{"formula": "Cd2SSe", "sg": "P3m1", "xc": "GGA-PBE", "remark": "doubtful: it includes the strain energy of another functional's geometry", "ΔEf [eV per atom]": -0.63}
{"formula": "MnNiSb", "sg": "F-43m", "case": "on the lattice of MnPtSb", "xc": "revPBE", "magnetic moment per atom [μB/atom]": 1.37, "lab value": "unstrained MnNiSb (C1b, F-43m): saturation moment per atom = 1.34 μB"}
{"formula": "alpha-Ga2O3", "sg": "R-3c", "xc": "PBE0@PBE", "computed direct gap Eg,dir [eV]": 5.348, "lab value": "smallest direct gap = 5.32 eV (corundum)"}
{"formula": "trigonal As2FeV", "sg": "P-3m1", "xc": "PET-OMat-S (machine-learned potential)", "K0 [GPa]": 127}
{"formula": "tetragonal Fe2TiV", "sg": "P4/mmm", "case": "+2.4% uniaxial strain parallel to [001]", "xc": "GGA-PBEsol", "magnetic moment per atom [μB/atom]": 0.17}
{"formula": "Sc6AlN7", "sg": "C2/m", "xc": "HSE06+D3(BJ)-ATM", "computed direct gap Eg,dir [eV]": 1.807}
{"formula": "trigonal MgS2SeZn2", "sg": "P3m1", "xc": "revTPSS", "remark": "doubtful: it includes the strain energy of another functional's geometry", "ΔEf [eV per atom]": -0.93}
{"formula": "rhombohedral NiRuSi4", "sg": "R-3m", "xc": "PET-OMat-S (machine-learned potential)", "K0 [GPa]": 150}